Computed values

Crystal, System, Theory, Remark, "Trap energy E_T − E_V for the 0/-1 transition, with respect to the a-InGaZnO₄ valence band [eV]", "Trap energy E_T − E_V for the -1/-2 transition, with respect to the a-InGaZnO₄ valence band [eV]"
interstitial oxygen near the interface between amorphous Al₂O₃ and the underlying amorphous InGaZnO₄, "z = 5.0 Å into a-Al₂O₃ (z = 0 at interface 2), bonding neighbors: q = 0, 2 Al + 1 O, and q = -2, 3 Al", TASK, one site in one model; a metastable level in HSE06; not converged with the cell's size; the same calculation in HSE06 missed its lab check, 1.01, 1.00